Formula; Method; Remark; E_TS − E_IS, with the adsorbed reactant as initial state [eV]
reaction MoH(Cp)* → Mo(Cp)* + H* on Si-terminated Mo5Si3(110); r2SCAN+rVV10//rev-vdW-DF2; the same calculation in rev-vdW-DF2 missed its lab check; 0.06